DFT results

Task: estimate the r2SCAN+rVV10 result for B2 YSb.
Answer: net magnetic moment μ 0.0 μB per atom

Task: estimate the r2SCAN meta-GGA result for Al5As3Se3 (No. 8).
Answer: net magnetic moment μ 0.0 μB per atom

Task: estimate the r2SCAN+rVV10 result for Ga2SeS2 (No. 109).
Answer: net magnetic moment μ 0.0 μB per atom

Task: estimate the r2SCAN+rVV10 result for Al3BN4 (Cm).
Answer: net magnetic moment μ 0.0 μB per atom

Q: What does r2SCAN meta-GGA give for Hf2ZnB2 (No. 65)?
A: The net magnetic moment μ is 0.0 μB per atom.

Task: estimate the r2SCAN meta-GGA result for BaCaGdBiO6 (No. 2) (remark: the magnetic order is undecided).
Answer: net magnetic moment μ 0.0 μB per atom

Q: What does HSE06 hybrid DFT give for CaAl2SiN4 (I-42m)?
A: The net magnetic moment μ is 0.0 μB per atom.

Q: What does r2SCAN meta-GGA give for Zr2Be2Pb (No. 65)?
A: The net magnetic moment μ is 0.0 μB per atom.

Task: estimate the r2SCAN+D4 result for Y4As3 (No. 220) (remark: the magnetic order is undecided).
Answer: net magnetic moment μ 0.3 μB per atom

Task: estimate the r2SCAN meta-GGA result for Ca3Pd2Pb2 (No. 57).
Answer: net magnetic moment μ 0.0 μB per atom

Q: What does HSE06 hybrid DFT give for La3SnO6 (No. 148)?
A: The net magnetic moment μ is 0.0 μB per atom.

Task: estimate the r2SCAN+rVV10 result for PdB26N27 (No. 1).
Answer: net magnetic moment μ 0.0 μB per atom

Q: What does r2SCAN meta-GGA give for LaPt3 (No. 221)?
A: The net magnetic moment μ is 0.0 μB per atom.

Q: What does r2SCAN meta-GGA give for TiNiGa (No. 189) (remark: the magnetic order is undecided)?
A: The net magnetic moment μ is 0.1 μB per atom.

Task: estimate the r2SCAN+rVV10 result for CuIn2AsTe2 (No. 119).
Answer: net magnetic moment μ 0.0 μB per atom

Task: estimate the r2SCAN meta-GGA result for NaSmGeO4 (No. 62) (remark: 4f moments left out).
Answer: net magnetic moment μ 0.0 μB per atom

Q: What does r2SCANh give for anti-Th3P4-type La4Sb3?
A: The net magnetic moment μ is 0.0 μB per atom.

Q: What does r2SCANh give for Sn15GeS32 (No. 166)?
A: The net magnetic moment μ is 0.0 μB per atom.

Task: estimate the r2SCAN meta-GGA result for Hf27Zr26MoN54 (No. 2).
Answer: net magnetic moment μ 0.0 μB per atom

Q: What does r2SCAN meta-GGA give for Sm5Ga2Bi (I4/mcm) (remark: 4f moments left out)?
A: The net magnetic moment μ is 0.0 μB per atom.

Q: What does r2SCAN+rVV10 give for Ra4GeSiSe8 (No. 26)?
A: The net magnetic moment μ is 0.0 μB per atom.

Q: What does r2SCAN meta-GGA give for Sr2MnGaO5 (No. 46)?
A: The net magnetic moment μ is 0.0 μB per atom.

Task: estimate the r2SCAN meta-GGA result for YPdCd2 (No. 63).
Answer: net magnetic moment μ 0.0 μB per atom

Q: What does r2SCAN+rVV10 give for LaBiO3 (R3c)?
A: The net magnetic moment μ is 0.0 μB per atom.

Q: What does r2SCAN meta-GGA give for La3SiCl3 (No. 214)?
A: The net magnetic moment μ is 0.0 μB per atom.

Q: What does r2SCAN+rVV10 give for HfTeSe (P3m1)?
A: The net magnetic moment μ is 0.0 μB per atom.

Task: estimate the HSEsol result for Pb7BeGa16Te16Se16 (P1).
Answer: net magnetic moment μ 0.0 μB per atom

Task: estimate the HSE06+D3 result for Cs3Hg2MnCl9 (No. 166).
Answer: net magnetic moment μ 0.0 μB per atom

Task: estimate the r2SCAN+U+rVV10 result for SnVO4 (No. 109).
Answer: net magnetic moment μ 0.0 μB per atom

Q: What does r2SCAN+U give for SrMnP2O7 (No. 14)?
A: The net magnetic moment μ is 0.0 μB per atom.

Q: What does r2SCAN+rVV10 give for Hg4TeSeS2 (No. 121)?
A: The net magnetic moment μ is 0.0 μB per atom.

Q: What does r2SCAN+rVV10 give for NiSi8As8S7 (No. 1)?
A: The net magnetic moment μ is 0.0 μB per atom.